beryllium oxide (112̄0) (P6₃mc) on germanium(100) (Fd3̄m) by r²SCAN+rVV10 → work of separation 0.425 J/m^2, shortest interfacial contact distance 2.25 Å, interfacial dipole energy -0.505 eV
thorium monotelluride (100) (Pm3̄m) on lead selenide (100) (Fm3̄m) by r²SCAN+rVV10 → shortest interfacial contact distance 2.95 Å, interfacial dipole energy -0.104 eV
gold(100) (Fm3̄m)/potassium magnesium hydride (100) (Pm3̄m) contact by r²SCAN+rVV10 with HSE06 band edges (remark: this method failed a lab check: a barrier's change between two metals on one substrate) → electron barrier height 1.10 eV, hole barrier height 2.51 eV
holmium arsenide (100) (Fm3̄m) on tungsten(100) (Im3̄m), fit 3 by r²SCAN+rVV10 → work of separation 2.76 J/m^2, shortest interfacial contact distance 2.57 Å, CPD -0.281 eV
potassium tantalate/calcium zirconate heterojunction (substrate: CaZrO₃(001)) by a dielectric-dependent hybrid with spin–orbit coupling → barrier height for holes going from the first layer to the second layer 0.322 eV, computed band gap of the first layer 3.73 eV, computed band gap of the second layer 6.16 eV
zirconium monosulfide (001) (P4/nmm) on dicobalt silicide (100) (Pnma) by r²SCAN+rVV10 → work of separation 3.67 J/m^2, shortest interfacial contact distance 2.23 Å, CPD -0.826 eV
NiSc/amorphous silica stack by r²SCAN (remark: a learned potential made the glass) → WF_eff 3.35 eV, work function of the separated electrode 2.99 eV, work of separation with slabs frozen at the interface geometry 2.29 J/m^2
Pnma SrSnO3(101) on Fd-3m Ge(100), fit 3 by r²SCAN+rVV10 with HSE06 band edges → barrier height for holes going from the film to the substrate -3.00 eV, barrier height for electrons going from the substrate to the film -0.101 eV
gold(001) bonded to barium fluoride (111) by r²SCAN+rVV10 with HSE06 band edges → electron barrier height 4.35 eV
hafnium nitride (100) (Fm3̄m)/silver indium telluride (001) (I4̄2d) contact by r²SCAN+rVV10 with HSE06 band edges (remark: this method failed a lab check: a barrier's change between two metals on one substrate) → electron barrier height 0.755 eV, hole barrier height 0.0414 eV
P63/mmc Ti2AlC(0001) on Fm-3m Ag(111) by r²SCAN+rVV10 → work of separation 3.29 J/m^2, shortest interfacial contact distance 2.63 Å, CPD 0.296 eV
osmium/cadmium selenide (101̄0) interface by r²SCAN with HSE06 band edges (remark: this method failed a lab check: a barrier's change between two contacts on one III–V crystal; this method failed a lab check: a barrier's change between two nitrides or other such compounds on Si or Ge) → electron barrier height -0.451 eV, hole barrier height 1.87 eV
tungsten disulfide (0001) (P6₃/mmc) grown on calcium magnesium nitride (0001) (P3̄m1) by r²SCAN+rVV10 with HSE06 band edges → barrier height for holes going from the film to the substrate -0.470 eV, barrier height for electrons going from the substrate to the film -2.27 eV
potassium sulfide (111) (Fm3̄m) grown on rubidium sulfide (111) (Fm3̄m) by r²SCAN+rVV10 with HSE06 band edges → barrier height for holes going from the film to the substrate -0.123 eV, barrier height for electrons going from the substrate to the film 0.272 eV
chromium antimonide (101̄0) (P6₃/mmc)/gallium phosphide (100) (F4̄3m) contact by r²SCAN+rVV10 with HSE06 band edges (remark: this method failed a lab check: a barrier's change between two metals on one substrate) → electron barrier height 1.37 eV, hole barrier height 0.841 eV
amorphous tin dioxide on top of gallium nitride by r²SCAN with hybrid band edges (remark: a learned potential made the glass; this method failed a lab check: barrier for electrons) → conduction band offset (CBO, the insulator relative to the semiconductor) -1.19 eV
Mg₃NF₃(100) (Pm3̄m) grown on yttrium fluoride (010) (Pnma) by r²SCAN+rVV10 with HSE06 band edges → barrier height for holes going from the film to the substrate 4.86 eV, barrier height for electrons going from the substrate to the film 0.0244 eV
palladium(111) bonded to lanthanum oxyorthosilicate (100) by r²SCAN+rVV10 with HSE06 band edges → electron barrier height 3.60 eV
arsenic triselenide (010) (P2₁/c) grown on Mg₃NF₃(100) (Pm3̄m) by r²SCAN+rVV10 with HSE06 band edges → barrier height for holes going from the film to the substrate 0.812 eV, barrier height for electrons going from the substrate to the film -2.71 eV
I41/amd ZrSiO4(100) on P42/mnm TiO2(110) by r²SCAN+rVV10 → work of separation 0.694 J/m^2, shortest interfacial contact distance 2.10 Å, interfacial dipole energy -0.564 eV
Pnma SrZrO3(010) on P-4m2 Ga2AsP(100) [zincblende (110)] by r²SCAN+rVV10 → work of separation 1.02 J/m^2, shortest interfacial contact distance 1.92 Å, interfacial dipole energy -1.43 eV
Nb(110) on Ca-ended CaZrO3(010) (orthorhombic perovskite structure) by r²SCAN+rVV10 → interfacial separation 2.39 Å
SrSnO3/Sr0.5Ca0.5Zr0.5Hf0.5O3 on SrSn0.75Ti0.25O3(001) by a dielectric-dependent hybrid with spin–orbit coupling (remark: this method failed a lab check: barrier for electrons) → barrier height for electrons going from the first layer to the second layer 1.97 eV
SrCu₂S₂ (I4₁/amd) by r²SCAN → formation energy per atom -1.08 eV/atom
PdSe2 on PtS2 by r²SCAN+rVV10 with HSE06 band edges (remark: this method failed a lab check: barrier for holes) → barrier height for holes going from the bottom layer to the top layer -0.820 eV
copper/InGaP₂(001) interface by r²SCAN with HSE06 band edges (remark: this method failed a lab check: a barrier's change between two contacts on one III–V crystal; this method failed a lab check: a barrier's change between two nitrides or other such compounds on Si or Ge) → electron barrier height 0.883 eV, hole barrier height 0.851 eV
ilmenite-type lithium niobate (R3̄) by r²SCAN → formation energy per atom -2.77 eV/atom; vs experiment: LiNbO3 (R3c): formation enthalpy -1338 kJ/mol
Pm-3m TbMg(100) on I-42d CaGeN2(001) by r²SCAN+rVV10 with HSE06 band edges (remark: this method failed a lab check: a barrier's change between two metals on one substrate; 4f levels left out) → electron barrier height 1.48 eV, hole barrier height 2.53 eV
1L-SnSe contacted by titanium nitride (100) by r²SCAN+rVV10 (remark: the sheet didn't stay whole) → unrelaxed interfacial cleavage energy 1.02 J/m^2, interfacial spacing 2.83 Å, contact work function 2.83 eV, vacuum level shift on adding the 2D layer 0.496 eV
I-4 Cu2ZnGeTe4(001) on Pnma SrZrO3(101) by r²SCAN+rVV10 → work of separation 1.02 J/m^2, shortest interfacial contact distance 1.85 Å, interfacial dipole energy 1.15 eV
MnIr(101) (P4/mmm) on lanthanum disilicate (001) (P2₁/c) by r²SCAN+rVV10 → shortest interfacial contact distance 1.97 Å, interfacial dipole energy 1.48 eV
HoNiSb(110) (F4̄3m) grown on silver phosphate (110) (P4̄3n) by r²SCAN+rVV10 with HSE06 band edges (remark: 4f levels left out) → barrier height for holes going from the film to the substrate 1.27 eV, barrier height for electrons going from the substrate to the film -0.0822 eV